When trigonal Ti3S4Te2 (#164) (-1.5% biaxial strain in the (0001) plane) is calculated with r²SCAN+D3(BJ), the (0001) out-of-plane strain is 0.796 %.
When trigonal V2Pt3S4Se6 (#156) (-0.75% biaxial strain in the (0001) plane) is calculated with r²SCAN+D3(BJ), the (0001) out-of-plane strain is 1.425 %.